4H-SiC in P63mc, vanadium (V, which isn't a vacancy) on Si's site, 4H polytype, charge +1, on the Si site with 4 C at 1.89 to 1.90 Å, atom: Si with 4 C at 1.87 to 1.91 Å, 3.1 Å from the defect | r2SCAN ΔSCF (remark: such values missed their lab check; the frozen core may make Si's shifts 10 to 20% too large) | ΔE_B(Si 2p) relative to the same site in the perfect lattice 0.47 eV | Si 2p XPS chemical shift vs. the mean of all silicon sites in the defect-free crystal 0.45 eV | initial-state contribution to the Si 2p core-level shift relative to the same site in the perfect crystal 0.52 eV | final-state term of the Si 2p CLS (referenced to the equivalent site in the defect-free bulk) -0.05 eV
Hf0.5Zr0.5O2/SiO2/Si(001), Si atom (bonded to 1 O at 1.70 Å and 2 Si at 2.42 to 2.43 Å; 0.0 Å from the defect's centre; 0.1 Å into the Si from the Si/SiO2 interface at the channel's lower face) at a Si dangling bond (backed by two Si and one O) (charge -1; 0.1 Å into the Si from the Si/SiO2 interface at the channel's lower face) in a stack | r2SCAN ΔSCF on HSE06 geometries (remark: atoms' shifts narrowly missed their lab check; one small model of the interface; the frozen core made Si's shifts 12% too large in test molecules) | Si 2p CLS vs. the average BE inside defect-free Si -0.50 eV
SiO2 on Si(001) under 1.5% biaxial tension, Si atom (bonded to 4 Si at 2.36 to 2.63 Å; 2.1 Å from the defect's centre; 3.4 Å into the Si from the interface) at a Si vacancy (charge -1; spin moment 1 μB; 2.1 Å into the Si from the interface) in a stack | r2SCAN ΔSCF on HSE06 geometries (remark: atoms' shifts narrowly missed their lab check; one small model of the interface; the mean of any spin-split line; atoms move off their sites; the frozen core made Si's shifts 12% too large in test molecules) | Si 2p CLS vs. the average BE inside defect-free Si -0.87 eV
zinc-blende SiGe, Pd dopant on a Si site, an ordered alloy, charge -2, atom: Si with 4 Ge at 2.35 to 2.41 Å, 4.0 Å from the defect | HSE06 ΔSCF on r2SCAN geometries (remark: such values missed their lab check; the ground state's spin is unsure; one k-point can split like atoms by about 0.3 eV; the frozen core may make Si's shifts 10 to 20% too large) | ΔBE(Si 2p) vs. defect-free bulk -0.72 eV
Si4O5N2 on Si(001), Si atom (bonded to 1 F at 1.60 Å and 3 Si at 2.32 to 2.34 Å; bonded to the added F; 1.1 Å into the Si from the interface) at a Si dangling bond (backed by three Si, a model of the Pb1 centre) with added F (charge 0; 0.4 Å into the Si from the interface) in a stack | HSE06 ΔSCF (remark: atoms' shifts narrowly missed their lab check; one small model of the interface; the frozen core made Si's shifts 12% too large in test molecules) | Si 2p CLS vs. the average BE inside defect-free Si 0.97 eV
W(110)/amorphous SiO2/W(110) with an excess of 1.8 O atoms nm⁻², Si atom (bonded to 3 O at 1.65 to 1.70 Å and 2 W at 2.61 to 3.08 Å; 1.1 Å from the defect's centre; 2.4 Å into the amorphous SiO2 from the electrode's outer plane) at an O vacancy (1.7 Å into the amorphous SiO2 from the electrode's outer plane) in a stack | LAK ΔSCF on r2SCAN geometries (remark: atoms' shifts narrowly missed their lab check; one small model of the interface; the stack has a lower, rebuilt form; the shift's zero is unsure by a few tenths of an eV; the frozen core made Si's shifts 12% too large in test molecules) | E_B(Si 2p) − ⟨E_B⟩(Si 2p in defect-free amorphous SiO2, 3–5.5 Å from the metal) -1.55 eV
HfO2/SiO2 bilayer on (001)-oriented Si0.75Ge0.25 epitaxially strained to the Si lattice, Si atom (bonded to 1 O at 1.62 Å, 1 F at 1.78 Å, 1 Si at 2.35 Å and 1 Ge at 2.44 Å; bonded to the added F; 0.3 Å into the Si0.75Ge0.25 from the Si0.75Ge0.25/SiO2 interface at the channel's upper face) at an O vacancy with added F (charge +1; at the Si0.75Ge0.25/SiO2 interface at the channel's upper face) in a stack | r2SCAN ΔSCF on HSE06 geometries (remark: atoms' shifts narrowly missed their lab check; one small model of the interface; the alloy is an ordered stand-in; a final state kept from drawing electrons into an empty level; the frozen core made Si's shifts 12% too large in test molecules) | defect-induced shift in the Si 2p binding energy of the same atom 1.01 eV
alpha-Al2O3, Y dopant on an Al site neighboring a Si dopant on an Al site, charge -1, atom: Si with 3 O at 1.76 Å, part of the defect | r2SCAN ΔSCF (remark: such values missed their lab check; the frozen core may make Si's shifts 10 to 20% too large) | Si 2p core-level shift with respect to Si_Al in the +1 charge state -3.90 eV | initial-state contribution to the Si 2p core-level shift relative to substitutional Si on the Al site in charge state +1 -3.82 eV | final-state component of the Si 2p CLS (vs. Si_Al with q = +1) -0.08 eV